{"formula": "diamond cubic Si", "sg": "Fd-3m", "case": "Ga on Si's site next to Sn on Si's site, charge 0, spin 1/2, about C3v symmetry, nucleus: Si with 4 Si at 2.35 to 2.36 Å, 5.94 Å from the atom with the most spin, mean of 3 alike", "xc": "PBEsol on HSE06 geometries", "remark": "probably depends on the cell's size; the isotropic part lacks core polarization", "isotropic hyperfine constant a(²⁹Si) [MHz]": -2.83, "anisotropic part b of the silicon-29 hyperfine interaction (where A∥ = a + 2b) [MHz]": -1.53}
{"formula": "4H-CSi", "case": "indium at the silicon position, 4H polytype, charge 0, spin 1/2, on the hexagonal site of Si, about C1 symmetry, nucleus: Si with 4 C at 1.86 to 1.89 Å, 5.01 Å from the atom with the most spin", "xc": "DD-PBE0 on HSE06 geometries", "remark": "rough, as it's sensitive to the k-mesh; the isotropic part lacks core polarization", "isotropic hyperfine constant a(²⁹Si) [MHz]": 16.6, "anisotropic part b of the silicon-29 hyperfine interaction (where A∥ = a + 2b) [MHz]": -2.70}
{"formula": "β-Si3N4", "sg": "P63/m", "case": "Al on Si's site next to C on Si's site, charge 0, spin 1/2, about C1 symmetry, nucleus: Si with 4 N at 1.72 to 1.74 Å, 1.72 Å from the atom with the most spin, the higher in isotropic coupling's size of 2 such", "xc": "PBEsol on HSE06 geometries", "remark": "the isotropic part lacks core polarization", "isotropic hyperfine constant a(²⁹Si) [MHz]": 24.2, "anisotropic part b of the silicon-29 hyperfine interaction (where A∥ = a + 2b) [MHz]": 0.76}
{"formula": "α-quartz O₂Si", "case": "germanium at the silicon position neighboring boron at the silicon position, charge 0, spin 1/2, about C1 symmetry, nucleus: Si with 4 O at 1.61 to 1.62 Å, 3.33 Å from the atom with the most spin", "xc": "r2SCAN on HSE06 geometries", "remark": "the isotropic part lacks core polarization", "isotropic hyperfine constant a(²⁹Si) [MHz]": 0.15, "anisotropic part b of the silicon-29 hyperfine interaction (where A∥ = a + 2b) [MHz]": -0.38}